First-principles data

Sn diffusion via vacancies in W (space group Pm$\bar{3}$n) (on W's site, paired with a vacancy of W) was studied in r2SCAN (remark: this method missed its lab check on differences between solutes), where its activation energy of diffusion with equilibrium vacancies equals 6.34 eV and its activation energy of diffusion at a fixed vacancy concentration equals 2.58 eV.
Os diffusion via vacancies in AuAl$_2$ (space group Fm$\bar{3}$m) (on Al's site, paired with a vacancy of Al, rich limits set by the pure elements or spontaneous vacancies, ignoring other compounds) was studied in r2SCAN (remark: this method missed its lab check; diffusion in real samples may be far faster), where its activation energy of diffusion with equilibrium vacancies (Au-rich) equals 2.16 eV and its activation energy of diffusion with equilibrium vacancies (Al-rich) equals 2.89 eV.
Within r2SCAN, Bi diffusion via vacancies in IrO$_2$ (space group P4$_2$/mnm) (on Ir's site, paired with a vacancy of Ir, rich limits set by the pure elements or spontaneous vacancies, ignoring other compounds) (remark: this method missed its lab check; diffusion in real samples may be far faster) is found to have an activation energy of diffusion with equilibrium vacancies (Ir-rich) of 8.41 eV and an activation energy of diffusion with equilibrium vacancies (O-rich) of 5.55 eV.
Within RPBE on r²SCAN geometries, In migration by the vacancy mechanism in NiAl (space group Pm-3m) (starting from In on Ni's site and a vacancy of Ni, whose lowest pair has In moved to Al's site, rich limits set by the pure elements or spontaneous vacancies, ignoring other compounds) (remark: the same calculation in r2SCAN missed its lab check; an upper bound; diffusion in real samples may be far faster) is found to have an activation energy of diffusion with equilibrium vacancies (Ni-rich) of 3.08 eV and an activation energy of diffusion with equilibrium vacancies (Al-rich) of 2.04 eV.
Os diffusion via vacancies in Nb (space group Im$\bar{3}$m) (on Nb's site, paired with a vacancy of Nb) was studied in PBEsol on r²SCAN geometries (remark: the same calculation in r2SCAN missed its lab check on differences between solutes), where its activation energy of diffusion with equilibrium vacancies equals 4.70 eV and its activation energy of diffusion at a fixed vacancy concentration equals 1.84 eV.
Within r2SCAN, W diffusion via vacancies in RhSi (space group Pnma) (on Rh's site, paired with a vacancy of Rh, axes b < a < c, rich limits set by the pure elements or spontaneous vacancies, ignoring other compounds) (remark: this method missed its lab check; an upper bound; diffusion in real samples may be far faster) is found to have an activation energy of diffusion with equilibrium vacancies (Rh-rich) of 5.56 eV and an activation energy of diffusion with equilibrium vacancies (Si-rich) of 3.87 eV.
Si diffusion via vacancies in ScAl (space group Pm$\bar{3}$m) (on Al's site, paired with a vacancy of Al, rich limits set by the pure elements or spontaneous vacancies, ignoring other compounds) was studied in PBEsol on r²SCAN geometries (remark: the same calculation in r2SCAN missed its lab check; the whole cell distorts, so it may depend on the cell's size; an upper bound; diffusion in real samples may be far faster), where its activation energy of diffusion with equilibrium vacancies (Sc-rich) equals 2.95 eV and its activation energy of diffusion with equilibrium vacancies (Al-rich) equals 3.88 eV.
Mg diffusion via vacancies in HfB$_2$ (space group P6/mmm) (on Hf's site, paired with a vacancy of Hf, rich limits set by the pure elements or spontaneous vacancies, ignoring other compounds) was studied in optB86b-vdW on r²SCAN geometries (remark: the same calculation in r2SCAN missed its lab check; may not be converged with the cell's size; diffusion in real samples may be far faster), where its activation energy of diffusion with equilibrium vacancies (Hf-rich) equals 10.78 eV and its activation energy of diffusion with equilibrium vacancies (B-rich) equals 7.66 eV.